[HSE06] diamond cubic Si [Fd-3m], Ni-B pair (Ni_i–B_Si), charge 0, spin 1/2, about Cs symmetry, nucleus: Si with 4 Si at 2.36 to 2.38 Å, 2.93 Å from the atom with the most spin, mean of 2 alike (remark: the isotropic part lacks core polarization): weakest principal silicon-29 hyperfine coupling = -3.89 MHz, intermediate-magnitude principal value of the ²⁹Si hyperfine tensor = -4.73 MHz, silicon-29 hyperfine interaction along the principal axis of strongest coupling = -8.56 MHz
[HSE06] 3C-SiC, Pt-on-Si substitution (Pt_Si), 3C polytype, charge +1, spin 1/2, about C1 symmetry, nucleus: Si with 4 C at 1.88 Å, 3.1 Å from the atom with the most spin (remark: the isotropic part lacks core polarization): weakest principal silicon-29 hyperfine coupling = 13.5 MHz, intermediate-magnitude principal value of the ²⁹Si hyperfine tensor = 13.7 MHz, silicon-29 hyperfine interaction along the principal axis of strongest coupling = 14.5 MHz